formula  space group  system  method  remark  formation energy [eV]
Y4ZnSe3  I4/mmm  neutral Y vacancy (next to 5 Se and 1 Zn), 32-atom cell, from the pure elements  SCAN+rVV10  doubtful: it includes the strain energy of another functional's geometry  2.37
Nb2RuIr9  P4/mmm, no. 123  neutral vacant Ru site, relative to the pure elements, supercell of 48 atoms  HSE  doubtful: it includes the strain energy of another functional's geometry  1.26
Hf5Ru6Sn  Immm, no. 71  neutral vacant Ru site (14-fold site), relative to the pure elements, supercell of 24 atoms  BEEF-vdW  doubtful: it includes the strain energy of another functional's geometry  2.08
SrMgPd5P2  P4/mmm, no. 123  neutral interstitial Mg, relative to the pure elements, supercell of 36 atoms  PET-OMat-S (machine-learned potential)  -  2.37
Pd2Ni3GeSi3  Amm2, no. 38  neutral vacant Ni site (site 2 of 2), relative to the pure elements, supercell of 36 atoms  PET-OMat-S (machine-learned potential)  -  1.14
CrGaB2O6  R-3, no. 148  neutral vacant Ga site, relative to the pure elements, supercell of 40 atoms  mBEEF  doubtful: it includes the strain energy of another functional's geometry  7.83
Ti3TaGe2Si6  C222, no. 21  neutral Si on the Ge site, relative to the pure elements, supercell of 24 atoms  HSE  doubtful: it includes the strain energy of another functional's geometry  -0.29
Pt3In  P63/mmc, no. 194  neutral vacant In site, 24-atom supercell, In-rich conditions  r2SCAN+SOC  doubtful: it includes the strain energy of another functional's geometry  3.20
SrCa8Sb6  R-3, no. 148  neutral vacant Sb site, relative to the pure elements, supercell of 30 atoms  PET-OMat-S (machine-learned potential)  -  3.23
Mg7ZnO8  Cm  neutral O interstitial, 32-atom cell, from the pure elements  HSE  -  1.58
La3Rh2AgIn3  P31m, no. 157  neutral La on the In site, relative to the pure elements, supercell of 27 atoms  GGA-PBEsol  -  0.61
HfTi5Ga6  Immm, no. 71  neutral vacant Ga site (next to 4 Ga, 2 Hf and 6 Ti), relative to the pure elements, supercell of 36 atoms  r²SCAN  -  2.41
HfCrFeAl  F-43m, no. 216  neutral Al on the Hf site, relative to the pure elements, supercell of 32 atoms  GGA-PBEsol  -  0.41
CaBiO3  C2/c, no. 15  neutral vacant O site (site 2 of 3), relative to the pure elements, supercell of 40 atoms  GGA-PBEsol  -  1.68
CaAu2Ge2  I4/mmm, no. 139  neutral Ca on the Au site, relative to the pure elements, supercell of 25 atoms  GGA-PBEsol  -  -0.21
SnSiO3  R-3, no. 148  neutral interstitial Sn, relative to the pure elements, supercell of 30 atoms  GGA-PBEsol  -  2.16
In5AlAs6  P31m  neutral As vacancy (site 1 of 3), 36-atom cell, from the pure elements  HSE  doubtful: it includes the strain energy of another functional's geometry  3.38
VNi2Ga  P63/mmc, no. 194  neutral vacant Ga site, relative to the pure elements, supercell of 32 atoms  GGA-PBEsol  -  2.81
Al6P2As3Sb  P3m1, no. 156  neutral P on the As site (site 3 of 3), relative to the pure elements, supercell of 48 atoms  r²SCAN  -  -0.17
HfPtSi2  Pmn21, no. 31  neutral Hf on the Pt site, relative to the pure elements, supercell of 32 atoms  LAK  doubtful: it includes the strain energy of another functional's geometry  1.36
Ca2CrTaO6  C2/m  neutral Ca vacancy, 40-atom cell, from the pure elements  GGA-PBEsol  not the ground state  5.46
In2GaP3  Pmn21, no. 31  neutral P on the In site (site 1 of 2), relative to the pure elements, supercell of 24 atoms  HSE  doubtful: it includes the strain energy of another functional's geometry  2.72
LiMgPtSb  F-43m  neutral Pt-on-Sb antisite, 32-atom cell, from the pure elements  HSE  doubtful: it includes the strain energy of another functional's geometry  -0.25
NaBiF6  R-3  neutral F interstitial, 32-atom cell, from the pure elements  r²SCAN  -  0.88
Ti8N4O  P-4m2, no. 115  neutral vacant N site (site 3 of 3), relative to the pure elements, supercell of 26 atoms  DFT-LDA  doubtful: it includes the strain energy of another functional's geometry  5.05
In4Ga3Te6Se  P-1, no. 2  neutral vacant Te site (next to 2 Ga and 4 In), relative to the pure elements, supercell of 28 atoms  DFT-LDA  doubtful: it includes the strain energy of another functional's geometry  1.38
In2GaN3  Cc, no. 9  neutral vacant N site (site 2 of 3), relative to the pure elements, supercell of 36 atoms  GGA-PBEsol  -  1.86
BeAcGeH  P3m1, no. 156  neutral vacant H site, relative to the pure elements, supercell of 36 atoms  r²SCAN  -  1.03
In4Ga3As4Sb3  Cm, no. 8  neutral interstitial As, relative to the pure elements, supercell of 42 atoms  SG4  doubtful: it includes the strain energy of another functional's geometry  1.51
SrIrSi  P4/nmm, no. 129  neutral Si on the Ir site, relative to the pure elements, supercell of 24 atoms  optB88-vdW  -  2.48
SrRuTeO6  P312, no. 149  neutral vacant O site, relative to the pure elements, supercell of 27 atoms  HSE  -  2.94
W3ReS2Se6  Pm, no. 6  neutral vacant W site (site 1 of 3), relative to the pure elements, supercell of 24 atoms  rVV10  -  4.09